Simulation summary

crystal; system; functional; remark; result
polar Pca2₁ HfO2 with cation-site fractions of 12.5% Gd and 12.5% Ta; zero stress, single Hf24Gd4Ta4O64 SQS, homogeneous polarization switching via Pbcm, O ions crossing the cation planes; r²SCAN; not checked against measurements; "ferroelectric switching barrier 151.8 meV per formula unit; total energy change on polarization reversal with the dopant configuration frozen 0.5 meV per formula unit; Ps along c (ΔP/2) 69.2 μC cm⁻²"
rutile TiO2; (111) film clamped to the lattice of RhO2, space group C2/m; PBEsol; "not checked against measurements; its symmetry isn't settled"; theoretical E_gap 1.90 eV
gaseous MnH2; name: manganese dihydride; ωB97X-D3(BJ); -; "distance between the central Mn atom and a coordinating H atom 1.697 Å; θ_H-Mn-H 180 °"
MIM structure with a monoclinic HfO2(010) dielectric, TiN(001) electrodes and 3.7 × 10¹⁴ cm⁻² of excess O; "Ti atom (bonded to 5 N at 2.06 to 2.13 Å; 2.2 Å from the defect's centre; 2.1 Å into the electrode from the electrode's outer plane) at an N vacancy (4.2 Å into the electrode from the electrode's outer plane) in a stack"; r²SCAN ΔSCF; "atoms' shifts narrowly missed their lab check; one small model of the interface"; defect-induced shift in the Ti 2p binding energy of the same atom -0.32 eV